{"formula": "fluorinated wurtzite ZnO(10-10), with 11.9 F per nm²", "case": "surface O atom (bonded to 2 Zn, and to B of the adsorbate; 1.5 Å below the adsorbate-free surface's top heavy atom) beside reacted BCl3 (split into BCl2 (on O) and Cl (on Zn)), coverage 0.75 per nm²", "xc": "r²SCAN+rVV10", "remark": "the surface is metastable, as it has a lower form; other products may be lower", "minimum bond distance r_min(O–Zn) [Å]": 1.94, "distance from O to its farthest bonded Zn neighbor [Å]": 1.98, "d(O–B_ads) [Å]": 1.35}